At the HSE03 level, Zn substituting for Au in Ba2AuCu in Pmc21 (1 in 8) shows a DOS near EF (about ±0.4 eV) of 0.593 states/eV per atom. According to HSE06, YScInAl in F-43m has a DOS near EF (about ±0.4 eV) of 0.402 states/eV per atom. At the optB88-vdW level, a substitutional Te impurity at the Se site (site 8 of 8) in TaW2MoSe8 in Cm (6.25% Te-doped) (remark: doubtful: the cells may differ in a second way, such as a distortion that only some of them made, so their differences needn't come from the stated change) shows a DOS near EF (about ±0.4 eV) of 0.246 states/eV per atom. At the optB88-vdW level, a neutral Mg-on-Sn antisite in MgPt6Sn in P4/mmm (32-atom cell) shows a DOS near EF (about ±0.4 eV) of 0.665 states/eV per atom. At the HSE06 level, Pt8In2P in Cmmm shows a DOS near EF (about ±0.4 eV) of 0.371 states/eV per atom. At the r²SCAN level, a substitutional P impurity at the N site (next to 3 Hf and 3 Zr) in Hf3ZrC3N in Cm (1 in every 6 substituted) shows a DOS near EF (about ±0.4 eV) of 0.152 states/eV per atom. At the HSE06 level, Cu substituting for Rh in ZrRhAs in Pnma (25% Cu) shows a DOS near EF (about ±0.4 eV) of 0.350 states/eV per atom. According to r²SCAN, a neutral Ti-on-Co antisite in TiCoSn in P63/mmc (36-atom cell) has a DOS near EF (about ±0.4 eV) of 0.824 states/eV per atom. At the HSE06 level, a substitutional Pd impurity at the Pt site (next to 10 Pt and 2 Sc) in ScPt7 in Fm-3m (1 in every 28 substituted) shows a DOS near EF (about ±0.4 eV) of 0.726 states/eV per atom. At the PBEsol level, V2Ga3 in P-1 shows a DOS near EF (about ±0.4 eV) of 0.510 states/eV per atom. According to PBEsol, a neutral Ba-site vacancy (site 1 of 2) in Ba3AlSn2O9 in P-3m1 (cell size N_atoms = 30) has a DOS near EF (about ±0.4 eV) of 0.755 states/eV per atom. According to AM05, a substitutional As impurity at the Ge site in CaAu2Ge2 in I4/mmm (1 in every 10 substituted) has a DOS near EF (about ±0.4 eV) of 0.302 states/eV per atom. At the MVS level, a neutral Ge-site vacancy (site 4 of 4) in Ge3C2 in I-4m2 (cell size N_atoms = 50) shows a DOS near EF (about ±0.4 eV) of 0.001 states/eV per atom. At the r²SCAN level, a substitutional Co impurity at the Ru site in V3Mo2Ru in P4/mmm (1 in every 4 substituted) shows a DOS near EF (about ±0.4 eV) of 0.679 states/eV per atom, a spin polarization ratio near the Fermi energy of 9.47 %, a M_tot per cell of 2.456 Bohr magnetons and a maximum atom-resolved spin moment of 1.705 Bohr magnetons. At the r²SCAN+rVV10 level, a neutral Ta-site vacancy in FeTa2S6 in C2/m (cell size N_atoms = 27) shows a DOS near EF (about ±0.4 eV) of 0.195 states/eV per atom, a spin polarization ratio near the Fermi energy of -25.18 %, a M_tot per cell of 7.004 Bohr magnetons and a maximum atom-resolved spin moment of 2.454 Bohr magnetons. According to PBEsol, Al9NiPt5 in R3 has a DOS near EF (about ±0.4 eV) of 0.210 states/eV per atom, a G_VRH of 81.02 GPa, an aggregate Young's modulus Y (VRH) of 208.2 GPa, a highest Γ-point phonon frequency of the simulation cell of 395.6 cm-1, a mixing enthalpy with respect to P-3m1 Al3Ni2 and P-3m1 Al3Pt2 of 9.539 meV/atom and a Poisson's ratio νH in the Hill approximation of 0.284. At the rVV10 level, NbMo3SSe7 in P3m1 shows a DOS near EF (about ±0.4 eV) of 0.234 states/eV per atom. At the TM level, LaScZnIn in P4_2/mmc shows a DOS near EF (about ±0.4 eV) of 0.880 states/eV per atom. At the PBEsol level, a substitutional Zr impurity at the Pd site (site 1 of 2) in D022 NbPd3 (1 in every 27 substituted) shows a DOS near EF (about ±0.4 eV) of 0.544 states/eV per atom. According to PBEsol, Nb2SnPb3 in Fdd2 has a DOS near EF (about ±0.4 eV) of 0.559 states/eV per atom, a G_VRH of 46.69 GPa, an aggregate Young's modulus Y (VRH) of 120.7 GPa, a highest Γ-point phonon frequency of the simulation cell of 215.6 cm-1, a mixing enthalpy with respect to Fddd NbSn2 and Fddd NbPb2 of 7.990 meV/atom and a Poisson's ratio νH in the Hill approximation of 0.293. At the PBEsol level, Mg2PdAu4Zn in P4/mmm shows a DOS near EF (about ±0.4 eV) of 0.296 states/eV per atom. At the r²SCAN level, Cd substituting for Ti (next to 9 Pd and 5 Ti) in Ti3Pd5 in P4/mmm (16.7% Cd) shows a DOS near EF (about ±0.4 eV) of 0.639 states/eV per atom. At the r²SCAN+SOC level, Y3ZrAs4 in Cmmm shows a DOS near EF (about ±0.4 eV) of 0.250 states/eV per atom. According to PBEsol, a substitutional W impurity at the Si site in B20 NiSi (1 in every 16 substituted) has a DOS near EF (about ±0.4 eV) of 0.420 states/eV per atom.